1. Sc3VO4Br4 [Fmm2], at 6 GPa: rVV10 wavenumber of the lowest-lying optical phonon at the Brillouin zone centre (negative if imaginary) 52.93 cm⁻¹
2. C11b Zr2Pd: EAM (force field) wavenumber of the lowest-lying optical phonon at the Brillouin zone centre (negative if imaginary) 144.5 cm⁻¹
3. C7Si9 [R3m]: HSE06 hybrid DFT (remark: doubtful: it includes the strain energy of another functional's geometry) formation energy 0.57 eV atom⁻¹
4. Ni2In-type Mg2Si: r2SCAN meta-GGA crystallographic density Dx 2.181 g/cm³, mean nearest-neighbour distance 2.796 Å, a-axis length 3.150 Å, c-axis lattice parameter 13.59 Å, average distance from the Si site to its 12 nearest neighbors 2.973 Å [experiment: Mg2Si (Fm-3m): density 1.99 g/cm³ (300 K)]
5. YSc2In2N5 [I4/mmm]: SOGGA11 hole conductivity effective mass (directional harmonic mean) 0.376 m0
6. La2PtAu [R3m]: HSE06 hybrid DFT formation energy -1.00 eV atom⁻¹
7. ordered Al0.25Ga0.75Se2 [P1]: rVV10 volume per atom 26.4 Å3/atom
8. YScCu6 [P4/mmm]: r2SCAN meta-GGA crystallographic density Dx 7.150 g/cm³, mean nearest-neighbour distance 2.650 Å, first-shell ⟨d⟩ at the Cu site 2.852 Å